r²SCAN run on CuGeAsSe in R3m finished: √⟨u²⟩ per Cartesian component for Cu at 0 K = 0.050 Å, √⟨u²⟩ per Cartesian component for Ge at 0 K = 0.042 Å, √⟨u²⟩ per Cartesian component for As at 0 K = 0.041 Å, √⟨u²⟩ per Cartesian component for Se at 0 K = 0.042 Å